derived from HSE06, and from the study of self-trapping (r²SCAN+rVV10, with the carrier's self-interaction removed), with any spin-orbit correction gives KTeOF5 in No. 129 a calculated band gap, with any spin-orbit shift, less the depth of the self-trapped hole's level of 2.26 eV.
r2SCAN gives L12 NbRh3 an energy of formation of -0.57 eV per atom.
r2SCAN predicts that Ti9Nb9Zn17Ga37 in No. 5 (spin-restricted) has an energy of formation of -0.33 eV per atom.
r²SCAN+rVV10 gives the (502) CdIn2O2Br4 surface in No. 14 a surface energy of 0.38 J/m².